## F-terminated Ge(110) (one F per surface Ge atom), etch step (*Ge)(*GeF)2GeF + HF(g) → (*GeF)2GeF2 + *GeH (HF breaking the Ge-Ge back bond), 1.36 nm² cell
RPBE//r2SCAN+rVV10 results
remark: not checked against measurements
adsorption energy of the pre-reaction complex (negative if exothermic): 0.03 eV
product energy relative to the separated reactants: 0.24 eV

## α-cristobalite SiO2(101) with a single-silanol surface concentration of 4.9 × 10¹⁴ cm⁻², reaction O-H* + B(NMe2)3 → O-B(NMe2)2* + HNMe2 (first ligand exchange), 1.63 nm² cell
r2SCAN+rVV10 results
remark: not checked against measurements
energy of adsorption of the unreacted species (exothermic taken as negative): -0.83 eV
reaction energy after byproduct desorption, relative to the separated reactants: -0.48 eV
reaction energy ΔE at the best site sampled, with reactants and products at infinite separation: -0.75 eV
pre-desorption reaction energy E_rxn (vs. separated reactants): -0.73 eV
energy cost of releasing the product molecule from the surface into the gas phase: 0.26 eV

## Si(100)-(2×1)-H with singly H-terminated dimer atoms, reaction Si-H* + CoCp2 → Si-C5H5* + CoH(C5H5) (ligand's swap with surface hydrogen), 1.18 nm² cell
r2SCAN+rVV10 results
remark: not checked against measurements
precursor-state adsorption energy before reaction (negative = bound): -0.53 eV
net reaction energy including product desorption, from separated reactants to separated products: 1.87 eV
overall reaction energy at the best site found, separated reactants to separated products: 1.79 eV
pre-desorption reaction energy, from separated reactants to adsorbed products: 0.51 eV
E_des (product): 1.36 eV